Within HSE06 hybrid DFT, the (001) face of CsAl(NH2)4 (space group P4/n) (terminated by 4 H, with Cs beneath, from the bulk band edges) is found to have an ionization potential of 4.96 eV.

An interstitial H atom (H_i) in CaB4S7 (space group Pmn21) was studied in r2SCAN with HSE06 band edges, where its (+/−) defect level above the top of the valence band equals 1.81 eV and its (+/−) defect level below the bottom of the conduction band equals 1.97 eV.

Within r2SCAN with HSE06 band edges, a Ge-on-Hg antisite (GeHg) in Ag4HgGe2S7 (space group Cc) (under the most favorable growth conditions for the defect) (remark: further charges may be stable) is found to have a defect formation energy at mid-gap of 0.52 eV.

The (010) face of Ca2SnO4 (space group Pbam) (O-terminated, with Ca beneath) was studied in r2SCAN meta-GGA, where its depth of empty surface states below the conduction band minimum equals 0.13 eV and its isotropic part of the surface stress tensor (positive for tension) equals -0.6 N/m.